First-principles data

Q: What does Stillinger-Weber (force field) give for trigonal ordered ZnS0.25Se0.25Te0.5 (No. 156)?
A: The mean atomic volume is 25 A^3/atom.

Q: What does GLLB-SC give for rhombohedral CaMgPBr (No. 160)?
A: The conduction-band effective mass is 0.47 mₑ.

Task: estimate the PET-OMat-S (machine-learned potential) result for SiSn (P63mc).
Answer: second-order elastic constant C44 29.95 GPa, Poisson's ratio (Voigt–Reuss–Hill average) 0.230, HV (empirical estimate) 5.243 GPa, longitudinal wave velocity of the polycrystalline aggregate 4.769 km/s, vt (polycrystal) 2.824 km/s and Debye temperature from elastic wave velocities 306.7 K

Q: What does PBEsol+U give for monoclinic NiWO4 (nickel tungsten oxide) (No. 13) (NSP calculation) (remark: doubtful: it includes the strain energy of another functional's geometry)?
A: The energy with respect to the ferromagnetically initialized state is 2025 meV per Ni atom.

Task: estimate the DFT (PBE) result for Ga4AlN5 (Cm).
Answer: volumetric mass density 5.411 g cm⁻³, mean nearest-neighbour (NN) spacing 1.941 Å, a-axis lattice constant 10.60 Å, b 3.196 Å, lattice constant c 7.827 Å and conventional unit-cell parameter β 119.5 °

Q: What does MS2 give for SnZr2MoS8 (P3m1) (remark: doubtful: it includes the strain energy of another functional's geometry)?
A: The ΔEf is -1.1 eV atom⁻¹.

Q: What does DFT (PBEsol) give for tetragonal GeSb2Te4 (GST-124) (No. 119)?
A: The mean atomic volume is 30 A^3/atom.

Task: estimate the DFT (PBE) result for CsRbZrI6 (F-43m) (remark: doubtful).
Answer: hole effective mass (harmonic mean over directions) 1.000 mₑ

Q: What does EAM (force field) give for cubic Ag (metallic silver) (No. 225)?
A: The modulus of rigidity (Hill average) is 36.66 GPa, the Hill Young's modulus EH is 98.41 GPa, the second-order elastic constant C11 is 129.2 GPa, the second-order elastic constant C12 is 91.32 GPa, the second-order elastic constant C44 is 56.92 GPa and the Poisson's ratio (Voigt–Reuss–Hill average) is 0.342.
In experiments on it, the shear modulus is 30.3 GPa (293 K, isotropic aggregate), the Young's modulus is 80 GPa (bulk), the C11 is 120 GPa (fcc, single crystal, 298 K), the C12 is 93.4 GPa (fcc, 298 K), the C44 is 46.1 GPa (single crystal) and the Poisson's ratio is 0.366 (300 K).

Task: estimate the DFT (PBEsol) result for cubic NbN (niobium(III) nitride) (No. 225).
Answer: electronic density of states near the Fermi level (within about 0.2 eV) 0.475 states/eV per atom and Fermi-surface average of vF 8.618 10⁵ m/s

Q: What does DFT (PBE) give for tetragonal HfCoNiSi2 (No. 119) ((100) in-plane biaxial strain of -1.5%)?
A: The electronic density of states near the Fermi level (within about 0.2 eV) is 0.527 states/eV per atom, the spin polarisation in the vicinity of the Fermi level is 2.20 % and the largest on-site spin moment is 0.570 Bohr magnetons.

Q: What does SevenNet-0 (machine-learned potential) give for modified-fluorite ruthenia?
A: The ΔEf is -1.0 eV atom⁻¹.
Experiment gives RuO2 (P42/mnm) a formation enthalpy of -72.8 kcal/mol (298 K).